{"compound": "In2NAs", "space_group": "R3m, No. 160", "system": "(0001) biaxial strain, ε_∥ = -3%, ε_⊥ = 0", "method": "DFT (PBEsol)", "mean density of states in a window of roughly ±0.2 eV centred on E_F [states/eV per atom]": 0.201, "average Fermi velocity [10⁵ m/s]": 3.815}
{"compound": "BiSnBaNaO6", "space_group": "F-43m, No. 216", "method": "SevenNet-0 (machine-learned potential)", "ΔH_f [eV atom⁻¹]": -1.64}